Calculated properties

antiparallel bilayer of CdI2-structured ZnCl2 atop GaS in the AbbA BaC stacking order, sites lettered from the bottom, anions in capitals, strained to a common lattice / optB86b-vdW (remark: not checked against measurements) / interlayer spacing between the facing atomic planes: 3.129 Å / electrostatic potential step (vacuum above minus below): 74.1 mV / interlayer shear mode of rigid layers: 16.2 cm-1 / interlayer breathing mode of rigid layers: 34.3 cm-1
NbN (P-6m2), Sn on Nb's site / DFT-r2SCAN (remark: not checked against measurements) / solution energy (against bulk Sn and bulk Nb): 5.24 eV
sapphire (alumina), calcium–zirconium complex (Ca_Al–Zr_Al), charge +1, spin 1/2, about C1 symmetry, nucleus: Al with 6 O at 1.79 to 2.19 Å, 2.19 Å from the atom with the most spin / DFT-HSE06 (remark: the isotropic part lacks core polarization) / isotropic ²⁷Al hyperfine coupling a: -22.6 MHz / axial ²⁷Al hyperfine coupling b (A∥ = a + 2b): 0.48 MHz
otherwise clean InP(110), reaction AsH2* → AsH* + H* (decomposition of an adsorbed fragment; the group's H moves to a surface P atom that is three or more bonds from its site) at two bonded surface atoms (In-AsH2 and P-H), 1.47 nm² cell / RPBE//r2SCAN+rVV10 (remark: r2SCAN+rVV10 missed its lab check on barriers) / activation barrier: 1.26 eV / reverse barrier: 0.67 eV
HfZrO4 (Pc), Sc on Hf's site next to Ta on Hf's site, polar orthorhombic phase, Hf and Zr in alternate (001) planes, charge +1, spin 1/2, about C1 symmetry, nucleus: Zr with 7 O at 2.02 to 2.27 Å, 2.27 Å from the atom with the most spin / DFT-HSE06 / quadrupole coupling eQVzz/h of ⁹¹Zr: -35.6 MHz / field-gradient asymmetry η: 0.28 / net spin on the atom (in its Voronoi cell): -0.009 electrons / net s spin on the atom (in its PAW sphere): -0.002 electrons / net d spin on the atom (in its PAW sphere): -0.007 electrons
Al2O3 on the cation-terminated (001) face of In0.5Ga0.5As, Ga atom (bonded to 2 O at 1.83 to 1.92 Å and 2 As at 2.46 to 2.53 Å; bonded to the added O; 0.6 Å into the In0.5Ga0.5As from the interface) at a Ga dangling bond (backed by two As and one O) with added OH (charge 0; 0.2 Å into the amorphous Al2O3 from the interface) in a stack / r2SCAN ΔSCF on HSE06 geometries (remark: atoms' shifts narrowly missed their lab check; one small model of the interface; the alloy is an ordered stand-in) / core-level Ga 2p binding-energy shift (relative to the mean line inside the In0.5Ga0.5As without the defect): 0.05 eV
clean AlN(10-10), reaction Si2Cl6 → SiCl3* + SiCl3* (dissociative adsorption; SiCl3 = trichlorosilyl), 0.93 nm² cell / rev-vdW-DF2//r2SCAN+rVV10 (remark: not checked against measurements) / reaction energy (from the separated reactants to the product): -3.05 eV
α-cristobalite SiO2(101) surface with 4.9 single silanol groups per nm², O atom (in C2H6OSSb; bonded to C and Sb; accepting an H bond from O) of the adsorbed product of the step O-Sb(OEt)2* + H2S → O-Sb(OEt)(SH)* + EtOH (earlier: Sb(OEt)3 binds at O-H and loses OEt as EtOH), coverage 0.61 per nm² / PBEsol ΔSCF on r2SCAN+rVV10 geometries (remark: its lab check passed, but had no case like this; the product may have lower forms; less sure, as electrons probably drifted into a level that the hole pulls down) / core-level O 1s binding energy (from the vacuum level of the adsorbate-free surface, calibrated to one measured line): 537.43 eV / core-level O 1s binding-energy shift (relative to the substrate's own line): -0.51 eV